formula & symmetry & system & functional & remark & result \\
\hline
W$_{2}$B$_{2}$C & Imm2 & - & N12 & - & DOS near E$_{F}$ (about ±0.4 eV) 0.391 states/eV per atom \\
MgPd$_{2}$Zn$_{5}$ & C2/m & - & HSE12s+SOC & doubtful & DOS near E$_{F}$ (about ±0.4 eV) 0.232 states/eV per atom \\
Hf$_{3}$Ru$_{2}$Ir & P4/mmm & neutral vacant hafnium site (next to 8 Ru), 24-atom supercell & r²SCAN-L & - & DOS near E$_{F}$ (about ±0.4 eV) 0.296 states/eV per atom \\
YRu$_{2}$GeC & Cmcm & - & r2SCAN & - & DOS near E$_{F}$ (about ±0.4 eV) 0.565 states/eV per atom \\
Y$_{6}$Au$_{5}$Sn & Cmmm & neutral tin-on-gold antisite defect (site 2 of 3), 36-atom supercell & rev-vdW-DF2 & - & DOS near E$_{F}$ (about ±0.4 eV) 0.766 states/eV per atom \\
La$_{5}$Ti$_{2}$O$_{12}$ & C2/m & - & r²SCAN+SOC & - & DOS near E$_{F}$ (about ±0.4 eV) 0.738 states/eV per atom \\
VCu8 & I4/mmm & - & r²SCAN+D3(BJ)-ATM & not the ground state & DOS near E$_{F}$ (about ±0.4 eV) 0.495 states/eV per atom; spin polarisation near the Fermi level 25.80 %; maximum spin magnetic moment on a single atom 2.107 μB \\
CaNbSi2O7 & C2 & neutral O vacancy (site 1 of 4), 33-atom cell & v2-sregTM & - & DOS near E$_{F}$ (about ±0.4 eV) 0.572 states/eV per atom \\
MnFe$_{5}$GeGa & Amm2 & - & PBEsol & - & DOS near E$_{F}$ (about ±0.4 eV) 0.892 states/eV per atom; spin polarisation near the Fermi level 0.49 %; maximum spin magnetic moment on a single atom 2.155 μB; E$_{mix}$ (ref. Mn$_{6}$GeGa and Fe$_{6}$GeGa, both Amm2) 3.366 meV per atom \\
La2RuCo3 & P63/mmc & Ag substituting for Ru, 1 in 6 & vdW-DF2 & - & DOS near E$_{F}$ (about ±0.4 eV) 1.625 states/eV per atom \\
Y$_{2}$Ni$_{4}$GeSb$_{3}$ & C222 & palladium replacing nickel (site 2 of 3), 1 out of 12 & SG4 & - & DOS near E$_{F}$ (about ±0.4 eV) 0.449 states/eV per atom \\
Ti$_{4}$C$_{2}$SbP & P$\bar{6}$m2 & lead replacing antimony, 1 out of 4 & r2SCAN & - & DOS near E$_{F}$ (about ±0.4 eV) 0.448 states/eV per atom \\